DFT results

compound	space group	case	method	remark	result
CoSi(100) slab with one As atom substituted at the Co site 0.9 Å below its Co/Si-terminated surface	-	As displaced from the lattice site after relaxation	RPBE on rescaled rev-vdW-DF2 geometries	the same calculation in rev-vdW-DF2 missed its lab check on pure metals	solute segregation energy (zero at the corresponding site 4.3 Å deep, negative where this site is more stable) -3.97 eV
adsorbed NH3 + adsorbed F → adsorbed NH2 + adsorbed HF on Al-terminated RuAl(100)	-	-	r2SCAN+rVV10//rev-vdW-DF2	not checked against measurements	ΔE of reaction with adsorbates at infinite separation 1.65 eV
a regular Si-O bond near the interface of amorphous SiO2 on amorphous InGaZnO4	-	0.4 Å into the amorphous InGaZnO4 from interface 1, total charge 0, reaction: Si-O + H2S → Si-SH + H-O	RPBE + transition-state theory with a kT/h prefactor	one path at one site in one model; not checked against measurements	log10 of the ZPE-corrected forward rate constant in s⁻¹ at 125 °C -25.9; log10 of the ZPE-corrected forward rate constant in s⁻¹ at 400 °C -9.8; base-10 logarithm of the reverse rate constant (s⁻¹) including zero-point energy at 125 °C -7.3; base-10 logarithm of the reverse rate constant (s⁻¹) including zero-point energy at 400 °C 1.2
OsSi	Pm-3m	off-center C on Si's site	RPBE + defect scattering theory	not checked against measurements; spin-orbit coupling would change it	Δρ_0/c in the dilute limit 8.43 μΩ cm per at.%
O at an interstitial site in amorphous In-Zn oxide (In:Zn = 1:3 at. ratio)	-	at a site where it rests at charge 0 as a peroxide ion, with O bonded to Zn at 1.94 Å, In at 2.17 Å, and O bonded to Zn at 1.98 Å, In at 2.24 Å, In at 2.63 Å, Fermi level at the conduction band minimum, against ½O2	DD-PBE0	a learned potential made the glass; not checked against measurements, and a related check on crystals missed; one site in one model; includes a lasting rearrangement of the glass	ΔE_f (charge -2) -0.94 eV
diamond cubic Si	No. 227	Va_Si center, lowest-energy structure taken separately for each charge	DD-r2SCAN	the spin is unsure	(+/0) level relative to the valence band maximum 0.18 eV; linear pressure coefficient of ε(+1/0) − E_VBM -84 meV/GPa; pressure coefficient of E_C − ε(+1/0) 67 meV/GPa
amorphous SiO2 with 4.1 OH per nm²	-	reaction [C2F3O2]* + Hf(NMe2)4 → NMe2* + [C2F3O2]Hf(NMe2)3 (Hf(NMe2)4 = tetrakis(dimethylamido)hafnium) at a full inhibitor layer of CF3COOH (bound by CF3COOH + OH* → C2O2F3* + H2O; 3.4 per nm²), 1.45 nm² cell	optB88-vdW//r2SCAN+rVV10	not checked against measurements; one patch of a glass that a learned potential made; the by-product is still bonded; the slab has a lower form	reaction energy to the intermediate prior to byproduct loss, referenced to infinitely separated reactants -1.30 eV
bare TiN(100)	-	tricarbonyl(2,3-dimethylbutadiene)ruthenium adsorbed on a full inhibitor layer of acetic acid (bound by AcOH → C2H3O2* + ½ H2; 5.6 per nm²), less one molecule per cell,, 1.78 nm² cell	transition-state theory on r2SCAN+rVV10	not checked against measurements; with estimated vibrations	Arrhenius activation energy for molecular desorption (250 °C) 1.19 eV; log10 of the frequency factor for molecular desorption in s⁻¹ at 250 °C 20.2; log10 of the molecular desorption rate constant in s⁻¹ at 150 °C 6.1; log10 of the molecular desorption rate constant in s⁻¹ at 250 °C 8.8; log10 of the molecular desorption rate constant in s⁻¹ at 350 °C 10.6
AlN(0001) surface terminated by NH2 on three quarters of the top Al and by NH3 on the remaining quarter	-	reaction N-H* + Hf(NO3)4 → N-Hf(NO3)3* + HNO3, in-plane cell area 1.00 nm², pressure of the gas 10 Pa	transition-state theory on optB88-vdW//r2SCAN+rVV10	r2SCAN+rVV10 missed its lab check on sticking probabilities; a higher saddle may lie on the way; an upper limit; the adsorbed molecule has a nearly broken bond; the polar slab has an unscreened field	log₁₀ of the net reaction rate per surface site (s⁻¹) at 150 °C, side reactions ignored -13.2; log₁₀ of the net reaction rate per surface site (s⁻¹) at 250 °C, side reactions ignored -11.2; log₁₀ of the net reaction rate per surface site (s⁻¹) at 350 °C, side reactions ignored -9.7; log₁₀ of the net reaction rate per surface site (s⁻¹) at 450 °C, side reactions ignored -8.7
a-In–Ga–Zn–O with cation ratio In:Ga:Zn = 2:2:1	-	In atom (bonded to 5 O and 1 H; to 5 O without the defect; 2.04 Å from the defect) at interstitial H (charge -1; as H on metal; nearest metals In at 1.9 Å, In at 2.0 Å, In at 2.2 Å, Zn at 2.9 Å and Ga at 3.2 Å)	HSE06 on r2SCAN geometries	such values missed their lab check, which had only other elements; a learned potential made the glass; usually not the lowest form at this charge	¹¹⁵In nuclear quadrupole coupling constant (C_Q) -359 MHz
2H-WSe2	-	N_Se center, each chemical potential set to the energy per atom of the pure element	r2SCAN+rVV10 with HSE06 band edges	not checked against measurements	defect formation energy with E_F halfway between the VBM and CBM 0.92 eV; equilibrium charge state for a mid-gap Fermi level -1 e
In2O3 with an amorphous structure	-	O atom (bonded to 3 In; 3.10 Å from the defect) (the lower in shift of 2 such) at an O vacancy holding one H (charge +1; as H on metal; the missing O was bonded to 3 In; nearest metals In at 2.1 Å, In at 2.3 Å, In at 3.1 Å, In at 3.7 Å and In at 3.9 Å)	r2SCAN	not checked against measurements; a learned potential made the glass; includes a lasting rearrangement of the glass; without the cell's charged background, about 0.2 eV higher per unit of positive charge; with the core hole its sign may differ	initial-state O 1s core-level shift (CLS) from the mean O binding energy in the defect-free film -0.61 eV; initial-state O 1s core-level binding energy shift relative to the same atom in the defect-free structure -0.06 eV
the gas-phase dissociative ionization e⁻ + CuCl(thf) → CuCl⁺ + THF + 2 e⁻	-	thf: tetrahydrofuran	PBE0-D3(BJ)//ωB97X-D3(BJ)	not checked against measurements	thermochemical onset at 0 K 11.35 eV
the gas-phase reaction SnH3(NEt2) → SnH2 + HNEt2	-	-	ωB97M-V//PBE0-D3(BJ)	not checked against measurements	enthalpy change of the reaction at 298 K 61.6 kJ mol⁻¹; free energy change ΔG for the reaction at 298 K, 1 bar 16 kJ mol⁻¹; free energy change ΔG for the reaction at 500 K, 1 bar -16 kJ mol⁻¹; free energy change ΔG for the reaction at 700 K, 1 bar -46 kJ mol⁻¹
monoclinic HfO2	No. 14	nearest-neighbor Si_Hf–Va_Hf pair, lowest-energy structure taken separately for each charge	HSE06	the supercell may bias an open shell's anisotropy; not checked against measurements	change in charged-state formation energy at E_F = VBM, q = -3, hydrostatic ΔV/V = -1.5% 148 meV; change in charged-state formation energy at E_F = VBM, q = -3, hydrostatic ΔV/V = +1.5% -124 meV; E_form(ε_biax = -2%) − E_form(ε_biax = 0), (001) plane, q = -3, E_F = E_V 312 meV; E_form(ε_biax = +2%) − E_form(ε_biax = 0), (001) plane, q = -3, E_F = E_V -394 meV; ΔE_f (q = -3, E_F = E_VBM) at -1% strain under uniaxial stress along [100] 140 meV; ΔE_f (q = -3, E_F = E_VBM) at +1% strain under uniaxial stress along [100] -154 meV
substitutional defect Cu_Mo in an unsupported 2H-MoSe2 sheet one monolayer thick	-	-	rev-vdW-DF2	such values missed their lab check	(+/0) level relative to the valence band maximum 0.08 eV; donor ionization energy (+/0) 1.42 eV; absolute (+1/0) transition level (vacuum level = 0) -5.46 eV; acceptor ionization energy (0/−) 0.95 eV; (0/−) level's depth below the conduction band minimum 0.55 eV; absolute (0/-1) transition level (vacuum level = 0) -4.59 eV
InGaZnO4 with an amorphous structure	-	O atom (bonded to 1 Ga and 3 Zn; 3.43 Å from the defect) at interstitial H (charge -1; as H on metal; nearest metals Zn at 1.7 Å, Zn at 1.8 Å, In at 2.2 Å, Zn at 2.5 Å and In at 3.2 Å)	HSE06 on r2SCAN geometries	such values missed their lab check; a learned potential made the glass; usually not the lowest form at this charge	NQCC C_Q for ¹⁷O -2.45 MHz
CH3O adlayer on the Ni(111) surface	-	slab area 0.85 × 10⁻¹⁴ cm² per cell	r2SCAN+rVV10//rev-vdW-DF2	not checked against measurements	Ē_f per adsorbate (θ = 1.2 nm⁻², zero of energy: CH4(g), H2O(g), H2(g)) 0.31 eV; Ē_f per adsorbate (θ = 2.4 nm⁻², zero of energy: CH4(g), H2O(g), H2(g)) 0.31 eV; Ē_f per adsorbate (θ = 8.3 nm⁻², zero of energy: CH4(g), H2O(g), H2(g)) 0.60 eV; Ē_f per adsorbate (θ = 9.4 nm⁻², zero of energy: CH4(g), H2O(g), H2(g)) 0.74 eV
unimolecular decomposition of SiH2I2(g) to SiHI2(g) and H(g)	-	-	CCSD(T)//ωB97X-D3(BJ)	not checked against measurements	bond dissociation energy at 0 K 3.69 eV
β-Ga2O3 (C2/m) with 8.33% Hf occupancy of the Ga sublattice (N_Hf = 3.2×10²¹ cm⁻³)	-	neutral impurity under periodic boundary conditions, site surrounded by 6 O, cell held at the undoped r2SCAN lattice, without spin-orbit coupling	TASK on r2SCAN geometries	not checked against measurements	height of the Fermi level above the conduction band bottom for rigid-band doping of the pure crystal to the same free-electron density 1.813 eV; DOS(E_F) of the pristine host under equivalent rigid-band electron doping 3.6e+21 per eV per cm³
Ir	No. 225	interstitial sulfur diffusion, at the highest-energy saddle point for 3D diffusion, S coordinated by 4 Ir	r2SCAN	-	q_Bader(S) -0.12 e; volume of the S atom's Bader basin 10.0 Å3
Cu2O(100) with 5.6 bridging OH/nm² (model of native copper oxide)	-	reaction O-H* + HfCp(NMe2)3 → O-Hf(C5H5)(NMe2)2* + HNMe2 (HfCp(NMe2)3 = (cyclopentadienyl)tris(dimethylamido)hafnium), 1.43 nm² of surface per supercell	r2SCAN+rVV10	-	Bader charge of the reacting O atom at the transition state -1.23 e; Bader charge of the reacting H atom at the transition state 0.56 e; Bader charge of the reacting Hf atom at the transition state 2.39 e; Bader charge of the reacting N atom at the transition state -1.24 e
the gas-phase reaction Sr(OiPr)2 → Sr(OH)(OiPr) + propene	-	-	CCSD(T)//PBE0-D3(BJ)	not checked against measurements	enthalpy change of the reaction at 298 K 60.3 kJ mol⁻¹
SiCl-covered Si-terminated NbSi2(10-12)	-	slab area 1.53 × 10⁻¹⁴ cm² per cell	rev-vdW-DF2	not checked against measurements; the surface itself rearranges	Ē_f per adsorbate (θ = 5.2 nm⁻², zero of energy: SiH4(g), HCl(g), H2(g)) -1.60 eV; Ē_f per adsorbate (θ = 6.5 nm⁻², zero of energy: SiH4(g), HCl(g), H2(g)) -1.46 eV; Ē_f per adsorbate (θ = 10.4 nm⁻², zero of energy: SiH4(g), HCl(g), H2(g)) -1.08 eV